First-principles data

tetragonal barium iron niobate (Ba2FeNbO6) (space group P4/mmm, tetragonal) | LAK | density of states N(E) averaged over approximately E_F ± 0.2 eV: 0.093 states/eV per atom | spin polarization near E_F: -32.04 % | largest local magnetic moment (spin contribution): 4.091 μB
TiPBr, free-standing 2D crystal | PBEsol (remark: doubtful) | density of states N(E) averaged over approximately E_F ± 0.2 eV: 0.193 states/eV per atom
tetragonal CuW (space group P4/mmm, tetragonal), -3% equibiaxial strain in (001) | r2SCAN | density of states N(E) averaged over approximately E_F ± 0.2 eV: 0.615 states/eV per atom | average v_F: 5.877 10⁵ m/s
CoFe (space group Cmmm), +1% uniaxial strain along [001] | PBEsol (remark: doubtful) | density of states N(E) averaged over approximately E_F ± 0.2 eV: 0.909 states/eV per atom | average v_F: 3.450 10⁵ m/s | largest local magnetic moment (spin contribution): 2.519 μB | energy difference ΔE with respect to the unstrained lattice: 0.744 meV atom⁻¹; vs experimental value: unstrained CoFe (Pm-3m): ordered moment = 2.9 μB (for Fe)
Li2CoSe2 (space group P-4m2) | LDA (remark: not the ground state) | density of states N(E) averaged over approximately E_F ± 0.2 eV: 0.766 states/eV per atom | spin polarization near E_F: -35.10 % | largest local magnetic moment (spin contribution): 1.765 μB
rhombohedral ordered Hg0.5Zn0.5Te (space group R-3m, rhombohedral), with the lattice vectors of PbZnTe2 | LDA | density of states N(E) averaged over approximately E_F ± 0.2 eV: 0.594 states/eV per atom | average v_F: 5.624 10⁵ m/s
rhombohedral GaInNAs (space group R3m, rhombohedral) | PBEsol | density of states N(E) averaged over approximately E_F ± 0.2 eV: 0.304 states/eV per atom
tetragonal PtGe4 (space group P4/nbm, tetragonal) | LAK (remark: doubtful) | density of states N(E) averaged over approximately E_F ± 0.2 eV: 0.348 states/eV per atom
tetragonal NaSb (space group P4/mmm, tetragonal), with the lattice vectors of NaPb | PBE | density of states N(E) averaged over approximately E_F ± 0.2 eV: 0.398 states/eV per atom | average v_F: 10.25 10⁵ m/s
orthorhombic LuGe2 (space group Cmmm, orthorhombic) | optB86b-vdW | density of states N(E) averaged over approximately E_F ± 0.2 eV: 0.375 states/eV per atom
orthorhombic SnAgAu2 (space group Amm2, orthorhombic), +3% uniaxial strain parallel to [001] | PBEsol | density of states N(E) averaged over approximately E_F ± 0.2 eV: 0.287 states/eV per atom | σ_uniaxial (tensile > 0): 0.767 GPa
monoclinic AuSb4 (space group C2/c, monoclinic) | PBEsol+D3(BJ) | density of states N(E) averaged over approximately E_F ± 0.2 eV: 0.506 states/eV per atom
1T-platinum diselenide (space group P-3m1, trigonal), +2.4% uniaxial strain parallel to [1-100] | vdW-DF-cx | density of states N(E) averaged over approximately E_F ± 0.2 eV: 0.245 states/eV per atom
orthorhombic V2ZrTaSi4 (space group Pmm2, orthorhombic) | PBEsol | density of states N(E) averaged over approximately E_F ± 0.2 eV: 0.690 states/eV per atom
AlNb2C MAX phase (space group P63/mmc, hexagonal), -3% (11-20) biaxial strain, out-of-plane dimension fixed | PBE | density of states N(E) averaged over approximately E_F ± 0.2 eV: 0.369 states/eV per atom | energy difference ΔE with respect to the unstrained lattice: 36.76 meV atom⁻¹ | avg. in-plane stress (+ = tension): -14.36 GPa
monoclinic Al6Cu2Ir (space group P2/m, monoclinic), at a pressure of 4 GPa | PBEsol | density of states N(E) averaged over approximately E_F ± 0.2 eV: 0.320 states/eV per atom
trigonal GePbCSn (space group P3m1, trigonal) | MS2 | density of states N(E) averaged over approximately E_F ± 0.2 eV: 0.299 states/eV per atom
hexagonal Ni2In (space group P63/mmc) | PBEsol (remark: doubtful) | density of states N(E) averaged over approximately E_F ± 0.2 eV: 0.657 states/eV per atom
ScNbSe3 (space group R-3), on the lattice of ScNbTe3 | PBE (remark: doubtful) | density of states N(E) averaged over approximately E_F ± 0.2 eV: 0.796 states/eV per atom
Zn2Ge (space group Fd-3m) | r2SCAN | density of states N(E) averaged over approximately E_F ± 0.2 eV: 0.335 states/eV per atom
hexagonal titanium carbide (TiC) (space group P63mc, hexagonal) | LDA | density of states N(E) averaged over approximately E_F ± 0.2 eV: 0.129 states/eV per atom
YNi2B2C (space group I4/mmm) | PBEsol | density of states N(E) averaged over approximately E_F ± 0.2 eV: 0.501 states/eV per atom
tr3-calcium disilicide | PBE | density of states N(E) averaged over approximately E_F ± 0.2 eV: 0.231 states/eV per atom | average v_F: 4.037 10⁵ m/s
monoclinic ordered W0.625Mo0.375 (space group P2, monoclinic), at a pressure of 12 GPa | rSCAN | density of states N(E) averaged over approximately E_F ± 0.2 eV: 0.455 states/eV per atom
tetragonal VHfLi2O4 (space group P4/mmm, tetragonal) | PBEsol | density of states N(E) averaged over approximately E_F ± 0.2 eV: 0.261 states/eV per atom | spin polarization near E_F: 45.67 % | largest local magnetic moment (spin contribution): 1.697 μB
tetragonal lithium indium oxide (LiInO2) (space group P4/mmm, tetragonal), at a pressure of 5 GPa | rev-vdW-DF2 | density of states N(E) averaged over approximately E_F ± 0.2 eV: 0.081 states/eV per atom
IrSn2 (space group Fm-3m), at 1 GPa | PBEsol | density of states N(E) averaged over approximately E_F ± 0.2 eV: 0.421 states/eV per atom | average v_F: 7.749 10⁵ m/s
trigonal SnInNi (space group P3m1, trigonal) | WC | density of states N(E) averaged over approximately E_F ± 0.2 eV: 0.437 states/eV per atom | average v_F: 7.049 10⁵ m/s
TaNbC2 (space group P4/mmm) | LDA | density of states N(E) averaged over approximately E_F ± 0.2 eV: 0.333 states/eV per atom | average v_F: 8.596 10⁵ m/s
hexagonal ordered Si0.5Ge0.5 (space group P63/mmc, hexagonal) | PBE | density of states N(E) averaged over approximately E_F ± 0.2 eV: 0.353 states/eV per atom | average v_F: 11.78 10⁵ m/s | energy relative to wurtzite: 298.8 meV atom⁻¹
ReMoS3Se, free-standing 2D crystal | r2SCAN | density of states N(E) averaged over approximately E_F ± 0.2 eV: 0.448 states/eV per atom
NbReS2Se2 (space group R3m) | PBE | density of states N(E) averaged over approximately E_F ± 0.2 eV: 0.574 states/eV per atom